When CsCl-type CuZr is calculated with MEAM (force field), the average volume per atom is 17.3 Å³/atom.